{"formula": "one Ta atom on a free-standing InSe monolayer missing one Se atom from its upper face", "case": "adsorbed from above, 63-atom sheet supercell", "xc": "r2SCAN+rVV10", "E_HOMO vs. vacuum level on the side with the atom [eV]": -5.39, "lowest unoccupied molecular orbital (LUMO) energy with respect to the vacuum on the atom's side of the sheet [eV]": -4.33}
{"formula": "isolated Rh atom on free-standing monolayer 1H-MoS2 containing a tilt grain boundary of misorientation angle 21.8° made of 5- and 7-membered rings with Mo-Mo homoelemental bonds", "case": "adsorption minimum, periodically repeated 120-atom sheet", "xc": "r2SCAN+rVV10", "remark": "the cell has a second, opposite boundary; the spin state depends on the k-mesh", "E_HOMO vs. vacuum level on the side with the atom [eV]": -5.45, "lowest unoccupied molecular orbital (LUMO) energy with respect to the vacuum on the atom's side of the sheet [eV]": -5.31}
{"formula": "one Ti atom adsorbed on 6% biaxially tensile-strained free-standing pristine monolayer 1H-WSe2", "case": "adsorption minimum, periodically repeated 81-atom sheet", "xc": "HSE06+rVV10 on r2SCAN+rVV10 geometries", "remark": "the spin state depends on the k-mesh", "E_HOMO vs. vacuum level on the side with the atom [eV]": -4.24, "lowest unoccupied molecular orbital (LUMO) energy with respect to the vacuum on the atom's side of the sheet [eV]": -3.81}
{"formula": "one Mn atom on free-standing monolayer 1T-ZrS2 with one S vacancy in the upper face", "case": "where it lands from above, in a periodic sheet of 47 atoms", "xc": "HSE06+rVV10 on r2SCAN+rVV10 geometries", "remark": "the spin state depends on the k-mesh", "E_HOMO vs. vacuum level on the side with the atom [eV]": -5.16, "lowest unoccupied molecular orbital (LUMO) energy with respect to the vacuum on the atom's side of the sheet [eV]": -4.73}
{"formula": "one Ca atom on free-standing monolayer 1H-WS2 with one W vacancy", "case": "where it lands, in a periodic sheet of 80 atoms", "xc": "HSE06+rVV10 on r2SCAN+rVV10 geometries", "E_HOMO vs. vacuum level on the side with the atom [eV]": -4.76, "lowest unoccupied molecular orbital (LUMO) energy with respect to the vacuum on the atom's side of the sheet [eV]": -3.99}
{"formula": "one Ca atom on free-standing pristine monolayer 1T-PtSe2", "case": "where it lands, in a periodic sheet of 48 atoms", "xc": "HSE06+rVV10 on r2SCAN+rVV10 geometries", "E_HOMO vs. vacuum level on the side with the atom [eV]": -4.48, "lowest unoccupied molecular orbital (LUMO) energy with respect to the vacuum on the atom's side of the sheet [eV]": -3.51}
{"formula": "single Ir atom on unsupported 1H-phase MoS2 monolayer with a pore left by removing one Mo and its full shell of six S", "case": "adsorption minimum, periodically repeated 74-atom sheet", "xc": "HSE06+rVV10 on r2SCAN+rVV10 geometries", "E_HOMO vs. vacuum level on the side with the atom [eV]": -6.10, "lowest unoccupied molecular orbital (LUMO) energy with respect to the vacuum on the atom's side of the sheet [eV]": -5.59}
{"formula": "single Pt adatom on suspended single-layer 1H-MoS2 containing one S vacancy in its upper face, at 6% biaxial tension", "case": "adsorbed from above, 80-atom sheet supercell", "xc": "HSE06+rVV10 on r2SCAN+rVV10 geometries", "E_HOMO vs. vacuum level on the side with the atom [eV]": -5.99, "lowest unoccupied molecular orbital (LUMO) energy with respect to the vacuum on the atom's side of the sheet [eV]": -5.16}